First-principles data

When those unreacted Si-H bonds that were held in place (9 per cell) around the step Si-H* + SiMe3(NMe2) → Si-SiMe3* + HNMe2 on Si(110), with one H on each top Si atom (1.3 nm² cell) is calculated with finite-field PBEsol (remark: not checked against measurements; each bond is taken as a local mode), the combined infrared band strength of their stretches prior to the step, for polarisation normal to the surface is 70 km/mol.